Calculated properties

compound & space group & system & method & remark & result \\
\hline
Mg2Zn3S4Se & I-4m2 & - & HSE06 hybrid DFT & - & elastic constant C33 89.93 GPa; elastic constant C44 33.82 GPa; Poisson's ratio (Hill average) 0.323; longitudinal speed of sound in a polycrystal 5.388 km/s; transverse speed of sound in a polycrystal 2.753 km/s; elastic Debye temperature 329.4 K \\
CaCdCu$_4$ & F-43m, no. 216 & - & DFT (PBEsol) & - & bulk modulus 98 GPa \\
ordered CdS$_{0.25}$Se$_{0.5}$Te$_{0.25}$ & P2/m, no. 10 & - & r2SCAN meta-GGA & without LO-TO splitting & highest zone-center phonon frequency 181 cm⁻¹ \\
TiNiAl2 & Cmcm & on the lattice of ScNiAl2 & DFT (PBEsol) & - & resistivity at 300 K 72.3 μΩ cm \\
Hf$_2$RhCu & P4/mmm, no. 123 & - & PET-OMAD-S (machine-learned potential) & - & formation energy -0.47 eV per atom \\
LaRh$_2$Zn$_3$ & P6/mmm, no. 191 & -1% uniaxial deformation along [1-100] & DFT (PBEsol) & - & density of states within about 0.2 eV of the Fermi level 0.531 states/eV per atom; energy relative to the unstrained cell 0.341 meV/atom; uniaxial stress, positive in tension -0.744 GPa \\
Mg2GaSbN4 & Pmn21 & - & DFT (PBEsol) & - & mean electronic relative permittivity 5.745; long-wavelength refractive index (mean over directions) 2.397 \\
YScS$_4$ & P-1, no. 2 & - & PET-OMat-S (machine-learned potential) & - & volume 21.4 Å³ per atom \\
InHgF$_3$ & Pm-3m, no. 221 & - & HSE06 hybrid DFT & - & density 6.498 g/cm³; mean distance to the nearest neighbour 2.472 Å; lattice constant a 4.565 Å; mean distance from the Hg site to its 6 nearest neighbours 2.283 Å \\
ordered Mg$_{0.5}$Cd$_{0.5}$S$_{0.75}$Te$_{0.25}$ & Cmmm, no. 65 & - & HSE06 hybrid DFT & - & shear modulus (Hill average) 36.95 GPa; Young's modulus (Hill average) 94.49 GPa; Poisson's ratio (Hill average) 0.279; longitudinal speed of sound in a polycrystal 4.971 km/s; transverse speed of sound in a polycrystal 2.753 km/s; elastic Debye temperature 330.1 K \\
TiAl2Si & I4/mmm & on the lattice of ZrAl2Si & DFT (PBEsol) & - & lowest optical phonon at the zone centre (negative if imaginary) 154.9 cm⁻¹; resistivity from phonons at 300 K (in the basal plane) 48.31 μΩ cm; resistivity from phonons at 300 K (along c) 35.14 μΩ cm; electron-phonon coupling constant λ 0.549; electrons' mean free path at 300 K 3.644 nm \\
Zr3Si4C7 & R3m & - & vdW-DF3-opt2 & - & volume 12.9 Å³ per atom \\
Hf$_2$ZrInC & P4/mmm, no. 123 & - & SCAN & - & computed band gap 0.00 eV \\
Sc$_6$NiPd$_2$Zn$_3$ & Cmmm, no. 65 & - & r2SCAN meta-GGA & - & longitudinal speed of sound in a polycrystal 5.276 km/s; transverse speed of sound in a polycrystal 2.841 km/s; elastic Debye temperature 361.6 K \\
ordered Zr$_{0.5}$Hf$_{0.5}$S$_{1.5}$Te$_{0.5}$ & P3m1, no. 156 & - & r2SCAN meta-GGA & - & density of states within about 0.2 eV of the Fermi level 0.221 states/eV per atom \\
MnCo$_2$Pb$_3$ & Cmmm, no. 65 & with the lattice vectors of MnCo$_2$Sn$_3$ & HSE06 hybrid DFT & doubtful: it relaxed to a cell whose proportions differ from the given one's by over 8% & density of states within about 0.2 eV of the Fermi level 0.241 states/eV per atom; spin polarisation near the Fermi level 24.89 %; largest spin moment on one atom 4.070 μB \\
KRhSe2 & R3m & -1.5% biaxial strain in the (0001) plane & r2SCAN meta-GGA & without LO-TO splitting & highest zone-center phonon frequency 239 cm⁻¹ \\
Hf$_4$CoAl & I422, no. 97 & - & r2SCAN meta-GGA & - & bulk modulus 128 GPa \\
iron palladium (FePd) & I4$_1$/amd, no. 141 & - & r2SCAN meta-GGA & - & volume 13.8 Å³ per atom \\
FeZn$_2$Cu & P4/mmm, no. 123 & - & TM & - & volume 12.1 Å³ per atom \\
Cs$_2$NiF$_5$ & P4/mmm, no. 123 & -2.4% uniaxial deformation along [001] & PET-OMat-S (machine-learned potential) & - & highest zone-centre vibration of the computed cell 540.9 cm⁻¹ \\
AuGaTeSe & I2$_1$2$_1$2$_1$, no. 24 & - & DFT (PBEsol) & - & highest zone-centre vibration of the computed cell 212.8 cm⁻¹ \\
CsHHfF6 & P1 & - & DFT (PBEsol) & - & static dielectric constant 8.2 \\
MnGe$_2$I$_6$ & C2/m, no. 12 & - & HISS & - & computed band gap 3.17 eV \\
CaLa2CuAl3Ge2 & Amm2 & - & r2SCAN meta-GGA & - & computed band gap 0.00 eV \\
LaTiPt$_2$Ga & I-4m2, no. 119 & - & vdW-DF-cx & - & density of states within about 0.2 eV of the Fermi level 0.883 states/eV per atom \\
Cu2In2SO3 & Cm & - & MACE-MPA-0+D3(BJ) (machine-learned potential) & doubtful: the cells may differ in a second way, such as a distortion that only some of them made, so their differences needn't come from the stated change & formation energy -0.99 eV per atom \\
MgAcGeBr & R-3m & - & HSE06+D3(BJ) & - & computed band gap 1.35 eV \\
BaPtSi$_3$ & I4mm, no. 107 & - & DFT (PBEsol) & - & volume 19.2 Å³ per atom \\
AlSeCl$_7$ & P1, no. 1 & at p = 6 GPa & r²SCAN+D3(BJ) & without LO-TO splitting & highest zone-center phonon frequency 570 cm⁻¹ \\
BaLaGa$_4$ & P6/mmm, no. 191 & - & PET-OMat-S (machine-learned potential) & - & elastic constant C44 27.80 GPa; Poisson's ratio (Hill average) 0.207; longitudinal speed of sound in a polycrystal 3.960 km/s; transverse speed of sound in a polycrystal 2.406 km/s; elastic Debye temperature 264.4 K \\
Ta3Mo3Pt2 & R32 & - & r2SCAN meta-GGA & - & density of states within about 0.2 eV of the Fermi level 0.940 states/eV per atom \\